First-principles data

We ran harmonic transition-state theory on r²SCAN+rVV10//rev-vdW-DF2 on SiH4* → SiH3* + H* on Cu(111) (remark: the same calculation in rev-vdW-DF2 missed its lab check on barriers) and found that its log10 k_fwd (s⁻¹) at 200 °C is 13.0, its log10 k_fwd (s⁻¹) at 300 °C is 13.1, its log10 k_fwd (s⁻¹) at 400 °C is 13.1, its common logarithm of the rate constant of the back reaction in s⁻¹ per site, at 300 °C and unit coverages is 8.2 and its log10 of the reactive sticking coefficient at 300 °C is 0.0. When the elementary step SiH4(ads) + I(ads) → SiH3(ads) + HI(ads) on the Si-terminated (10-12) surface of NbSi2 is calculated with harmonic transition-state theory on RPBE//rev-vdW-DF2 (remark: a lower path, on which other bonds change too, may exist), the log10 of the forward rate constant in site⁻¹ s⁻¹ at 200 °C and unit coverages is -2.0, the log10 of the forward rate constant in site⁻¹ s⁻¹ at 300 °C and unit coverages is 0.8, the log10 of the forward rate constant in site⁻¹ s⁻¹ at 400 °C and unit coverages is 2.7 and the common logarithm of the rate constant of the back reaction in s⁻¹ per site, at 300 °C and unit coverages is 9.7. We ran harmonic transition-state theory on optB88-vdW//rev-vdW-DF2 on the reaction CH3Cl* → CH3* + Cl* on Ni(111) (remark: the same calculation in rev-vdW-DF2 missed its lab check on barriers) and found that its log10 k_fwd (s⁻¹) at 200 °C is 8.2, its log10 k_fwd (s⁻¹) at 300 °C is 9.2, its log10 k_fwd (s⁻¹) at 400 °C is 9.9, its common logarithm of the rate constant of the back reaction in s⁻¹ per site, at 300 °C and unit coverages is -2.0 and its log10 of the reactive sticking coefficient at 300 °C is -1.5. When the reaction SiCH3* + H* → CH4* + Si* on Ni-terminated δ-Ni2Si(100) (axes b < a < c) is calculated with harmonic transition-state theory on r²SCAN+rVV10//rev-vdW-DF2 (remark: the same calculation in rev-vdW-DF2 missed its lab check on barriers), the log10 of the forward rate constant in site⁻¹ s⁻¹ at 200 °C and unit coverages is -9.7, the log10 of the forward rate constant in site⁻¹ s⁻¹ at 300 °C and unit coverages is -5.8 and the log10 of the forward rate constant in site⁻¹ s⁻¹ at 400 °C and unit coverages is -3.0.